DFT results

B3LYP-D4/C-PCM run on wet-etch step in which aqueous OH⁻ breaks the Ge-O bond of the GeO₂ cluster model Ge(OH)₃-OGeH₃, extra explicit waters: 3, etchant: 1 M, mechanism: associative (remark: this method missed its lab check) finished: ΔG at 25 °C from the lower to the upper of the two points defining the ωB97M-V barrier = 31.8 kJ mol⁻¹
B3LYP-D4/C-PCM run on Si-O scission by OH⁻(aq) in Si(OH)₃-OGa(OH)₂(H₂O) (Ga silicate cluster), extra explicit waters: 3, etchant: 1 M, mechanism: associative (remark: this method missed its lab check; the metal has fewer neighbors than in many solids, so may react far more easily than its film; the metal may hold too few waters; forms with a further bridge, which can be much lower, were left out) finished: ΔG at 25 °C from the lower to the upper of the two points defining the ωB97M-V barrier = 113.9 kJ mol⁻¹
B3LYP-D4/C-PCM run on HF-induced splitting of Si(OSiH₃)(OH)₂-OH (SiO₂ model cluster) at its Si–O bond with H₃O⁺ as co-reactant under aqueous conditions, 3 additional explicit water molecules, 1 M preassociated etchant, associative pathway (remark: this method missed its lab check) finished: ΔG at 25 °C from the lower to the upper of the two points defining the ωB97M-V barrier = 68.6 kJ mol⁻¹
B3LYP-D4/C-PCM run on Si-O hydrolysis of Si(NHSiH₃)(OSiH₃)(OH)-OSiH₃ (SiON cluster model) by H2O(l), associative pathway in pure water, 3 extra explicit H2O (remark: this method missed its lab check) finished: ΔG at 25 °C from the lower to the upper of the two points defining the ωB97M-V barrier = 89.0 kJ mol⁻¹
B3LYP-D4/C-PCM run on hydrolytic cleavage of the Si-Si bond of SiH(SiH₃)(OH)-SiH₃ in liquid water (cluster model for Si), associative pathway in pure water, 3 extra explicit H2O (remark: this method missed its lab check) finished: ΔG at 25 °C from the lower to the upper of the two points defining the ωB97M-V barrier = 113.0 kJ mol⁻¹
B3LYP-D4/C-PCM run on splitting of the germanium model compound GeH₂(GeH₃)-GeH₃ at the Ge-Ge bond by the NH₂O⁻ anion in water, 3 extra explicit H2O, [etchant] = 1 M, direct route, no adduct (remark: this method missed its lab check; ωB97M-V's barriers for Ge and SiGe are far above those from measured etch rates) finished: ΔG at 25 °C from the lower to the upper of the two points defining the ωB97M-V barrier = 123.4 kJ mol⁻¹
B3LYP-D4/C-PCM run on aqueous Si-O bond rupture in the Si(NH₂)₃-OSiH₃ cluster model of Si oxynitride with HF and H₃O⁺ as co-reactants, 3 additional explicit water molecules, 1 M preassociated etchant, associative pathway (remark: this method missed its lab check; probably overstates the barrier, as another protonated group would leave first) finished: ΔG at 25 °C from the lower to the upper of the two points defining the ωB97M-V barrier = 97.7 kJ mol⁻¹
B3LYP-D4/C-PCM run on aqueous cleavage of the B-O bond of B(OH)2-OSi(OH)3 (a cluster model of borosilicate glass) by NH2OH (by its O), extra explicit waters: 3, etchant: 1 M, mechanism: associative (remark: this method missed its lab check) finished: ΔG at 25 °C from the lower to the upper of the two points defining the ωB97M-V barrier = 45.1 kJ mol⁻¹
B3LYP-D4/C-PCM run on Ge(SiH₃)₂(OH)-H + HF₂⁻ (aqueous Ge-H cleavage, SiGe cluster model), 3 extra explicit H2O, [etchant] = 1 M, direct route, no adduct (remark: this method missed its lab check; ωB97M-V's barriers for Ge and SiGe are far above those from measured etch rates) finished: ΔG at 25 °C from the lower to the upper of the two points defining the ωB97M-V barrier = 115.1 kJ mol⁻¹
B3LYP-D4/C-PCM run on Si–N scission reaction between F⁻ and a water-solvated silicon nitride cluster (Si(NH₂)₂(OH)-NHSiH₃), extra explicit waters: 3, etchant: 1 M, mechanism: associative (remark: this method missed its lab check; ωB97M-V's Si-N barriers are far below those from measured etch rates) finished: ΔG at 25 °C from the lower to the upper of the two points defining the ωB97M-V barrier = 85.8 kJ mol⁻¹
B3LYP-D4/C-PCM run on aqueous cleavage of the B-O bond of B(OH)2-OSi(OH)3 (a cluster model of borosilicate glass) by water (helped by ethylenediamine), extra explicit waters: 3, etchant: 1 M, mechanism: associative (remark: this method missed its lab check) finished: ΔG at 25 °C from the lower to the upper of the two points defining the ωB97M-V barrier = 41.8 kJ mol⁻¹
B3LYP-D4/C-PCM run on GeH(GeH₃)₂-H + H₂O₂ reaction (Ge–H oxidation, aqueous, Ge cluster model), one-step oxidation, [etchant] = 1 M, 4 extra explicit H2O (remark: this method missed its lab check; B3LYP-D4 and ωB97M-V disagree, so the saddle may be misplaced; ωB97M-V's barriers for Ge and SiGe are far above those from measured etch rates) finished: ΔG at 25 °C from the lower to the upper of the two points defining the ωB97M-V barrier = 115.2 kJ mol⁻¹
B3LYP-D4/C-PCM run on Si–O bond cleavage by H₃PO₄ in the low-k organosilicate cluster model Si(CH₃)₂(OH)-OSiH₃ in aqueous solution, 3 extra explicit H2O, [etchant] = 1 M, direct route, no adduct (remark: this method missed its lab check) finished: ΔG at 25 °C from the lower to the upper of the two points defining the ωB97M-V barrier = 100.9 kJ mol⁻¹
B3LYP-D4/C-PCM run on aqueous-phase reaction of HF, aided by H₃O⁺, with the silicon nitride model compound Si(NH₂)₃-NHSiF₃ to break the Si–N bond, 3 additional explicit water molecules, 1 M preassociated etchant, associative pathway (remark: this method missed its lab check; probably overstates the barrier, as another protonated group would leave first; ωB97M-V's Si-N barriers are far below those from measured etch rates) finished: ΔG at 25 °C from the lower to the upper of the two points defining the ωB97M-V barrier = 88.3 kJ mol⁻¹
B3LYP-D4/C-PCM run on Si–C bond cleavage by HF in the low-k organosilicate cluster model SiF₃-CH₃ in aqueous solution, extra explicit waters: 2, etchant: 1 M, mechanism: associative (remark: this method missed its lab check) finished: ΔG at 25 °C from the lower to the upper of the two points defining the ωB97M-V barrier = 159.7 kJ mol⁻¹
B3LYP-D4/C-PCM run on hydrolytic Si–O cleavage facilitated by aqueous F⁻ in a Si(OH)₂F-OSi(OH)₃ cluster representing SiO₂, extra explicit waters: 3, etchant: 1 M, mechanism: associative (remark: this method missed its lab check) finished: ΔG at 25 °C from the lower to the upper of the two points defining the ωB97M-V barrier = 74.1 kJ mol⁻¹
B3LYP-D4/C-PCM run on Ge–Si bond oxidation in Ge(SiH₃)(OH)₂-SiH₃ (SiGe cluster model) by aqueous H₂O₂, stepwise oxidative pathway, 1 M etchant, 6 added explicit waters (remark: this method missed its lab check; ωB97M-V's barriers for Ge and SiGe are far above those from measured etch rates) finished: ΔG at 25 °C from the lower to the upper of the two points defining the ωB97M-V barrier = 79.2 kJ mol⁻¹
B3LYP-D4/C-PCM run on wet-chemical oxidation of the Ge–Ge bond in the germanium model Ge(GeH₃)₃-GeH₃ with aqueous H₂O₂ as the oxidant, one-step oxidation, [etchant] = 1 M, 3 extra explicit H2O (remark: this method missed its lab check; B3LYP-D4 and ωB97M-V disagree, so the saddle may be misplaced; ωB97M-V's barriers for Ge and SiGe are far above those from measured etch rates) finished: ΔG at 25 °C from the lower to the upper of the two points defining the ωB97M-V barrier = 144.4 kJ mol⁻¹
B3LYP-D4/C-PCM run on aqueous-phase attack of the H₂F₃⁻ ion that cleaves the Si–N bond of Si(NH₂)₃-NH₂ (a cluster representing silicon nitride), extra explicit waters: 3, etchant: 1 M, mechanism: associative (remark: this method missed its lab check; ωB97M-V's Si-N barriers are far below those from measured etch rates) finished: ΔG at 25 °C from the lower to the upper of the two points defining the ωB97M-V barrier = 16.2 kJ mol⁻¹
B3LYP-D4/C-PCM run on Si-O bond breaking by HF(aq) in SiO₂ modeled as a Si(OSiH₃)₃-OSiH₃ cluster, extra explicit waters: 3, etchant: 1 M, mechanism: associative (remark: this method missed its lab check) finished: ΔG at 25 °C from the lower to the upper of the two points defining the ωB97M-V barrier = 78.8 kJ mol⁻¹
B3LYP-D4/C-PCM run on HF-induced splitting of Si(OH)₂F-OSi(OH)₃ (SiO₂ model cluster) at its Si–O bond with H₃O⁺ as co-reactant under aqueous conditions, 3 additional explicit water molecules, 1 M preassociated etchant, associative pathway (remark: this method missed its lab check) finished: ΔG at 25 °C from the lower to the upper of the two points defining the ωB97M-V barrier = 32.1 kJ mol⁻¹
B3LYP-D4/C-PCM run on attack of aqueous F⁻ on the oxide of SiGe (modeled by the Ge(OH)₂F-OSiH₃ cluster) with rupture of the Ge–O bond, extra explicit waters: 3, etchant: 1 M, mechanism: associative (remark: this method missed its lab check) finished: ΔG at 25 °C from the lower to the upper of the two points defining the ωB97M-V barrier = 50.2 kJ mol⁻¹
B3LYP-D4/C-PCM run on Sn-N bond-breaking reaction in wet etching of an oxidized tin nitride surface (modeled as the cluster Sn(OH)₃-NHSn(OH)₃) by aqueous H₃PO₄, 3 extra explicit H2O, [etchant] = 1 M, incoming ligand coordinates to the metal first (remark: this method missed its lab check; rough, as its top isn't a saddle; the metal has fewer neighbors than in many solids, so may react far more easily than its film; the metal may hold too few waters; ωB97M-V's barriers on metals are below measured ones; forms with a further bridge, which can be much lower, were left out) finished: ΔG at 25 °C from the lower to the upper of the two points defining the ωB97M-V barrier = 66.8 kJ mol⁻¹
B3LYP-D4/C-PCM run on Si–O bond cleavage by H2O in the gallium silicate cluster Si(OH)₃-OGa(OH)₂(H₂O) in aqueous solution, associative pathway in pure water, 3 extra explicit H2O (remark: this method missed its lab check; the metal has fewer neighbors than in many solids, so may react far more easily than its film; the metal may hold too few waters; forms with a further bridge, which can be much lower, were left out) finished: ΔG at 25 °C from the lower to the upper of the two points defining the ωB97M-V barrier = 97.5 kJ mol⁻¹
B3LYP-D4/C-PCM run on the aqueous cleavage of the Ge-O bond of Ge(OH)3-OH by HF, 3 further explicit waters, etchant at 1 mol/L, associative path (remark: this method missed its lab check) finished: ΔG at 25 °C from the lower to the upper of the two points defining the ωB97M-V barrier = 37.8 kJ mol⁻¹
B3LYP-D4/C-PCM run on the aqueous cleavage of the Si-N bond of SiF-NH at a corner of the cage Si4(NH)6, whose other corners bear H (a cluster model of silicon nitride) by water, 3 further explicit waters, in pure water, associative path (remark: this method missed its lab check; ωB97M-V's Si-N barriers are far below those from measured etch rates) finished: ΔG at 25 °C from the lower to the upper of the two points defining the ωB97M-V barrier = 72.4 kJ mol⁻¹
B3LYP-D4/C-PCM run on the aqueous cleavage of the Si-O bond of Si(OSiH3)3-OH (a cluster model of SiO2) by HF2⁻ with NH4⁺, 3 further explicit waters, etchant at 1 mol/L, its parts already together, associative path (remark: this method missed its lab check) finished: ΔG at 25 °C from the lower to the upper of the two points defining the ωB97M-V barrier = 58.4 kJ mol⁻¹
B3LYP-D4/C-PCM run on aqueous oxidation of the Ge-Ge bond of GeH2(GeH3)-GeH3 (a cluster model of germanium) by peracetic acid with HF, 3 extra explicit H2O, preassociated etchant at 1 mol/L, concerted oxidation (remark: this method missed its lab check; B3LYP-D4 and ωB97M-V disagree, so the saddle may be misplaced; ωB97M-V's barriers for Ge and SiGe are far above those from measured etch rates) finished: ΔG at 25 °C from the lower to the upper of the two points defining the ωB97M-V barrier = 117.4 kJ mol⁻¹
B3LYP-D4/C-PCM run on Si-Si bond cleavage in SiH₂F-SiH₃ (a cluster model of silicon) by OH⁻ in aqueous solution, extra explicit waters: 3, etchant: 1 M, mechanism: associative (remark: this method missed its lab check; rough, as its top isn't a saddle) finished: ΔG at 25 °C from the lower to the upper of the two points defining the ωB97M-V barrier = 40.0 kJ mol⁻¹
B3LYP-D4/C-PCM run on the aqueous cleavage of the Ge-O bond of GeH(GeH3)2-OH (a cluster model of germanium) by H2O2 (keeping its O-O bond), 3 further explicit waters, etchant at 1 mol/L, associative path (remark: this method missed its lab check) finished: ΔG at 25 °C from the lower to the upper of the two points defining the ωB97M-V barrier = 94.6 kJ mol⁻¹
B3LYP-D4/C-PCM run on breaking of the silicon-silicon bond in Si(SiH₃)(OH)₂-SiH₃ (a molecular model of silicon) by NH₃ under aqueous conditions, extra explicit waters: 3, etchant: 1 M, mechanism: associative (remark: this method missed its lab check) finished: ΔG at 25 °C from the lower to the upper of the two points defining the ωB97M-V barrier = 99.4 kJ mol⁻¹
B3LYP-D4/C-PCM run on Ga–As bond oxidation in Ga(OH)₂(H₂O)-AsH₂ (GaAs cluster model) by aqueous H₂O₂, etchant conc. 1 M, multistep oxidation, 0 extra explicit H2O (remark: this method missed its lab check; B3LYP-D4 and ωB97M-V disagree, so the saddle may be misplaced; the metal has fewer neighbors than in many solids, so may react far more easily than its film; the metal may hold too few waters; ωB97M-V's barriers on metals are below measured ones) finished: ΔG at 25 °C from the lower to the upper of the two points defining the ωB97M-V barrier = 84.6 kJ mol⁻¹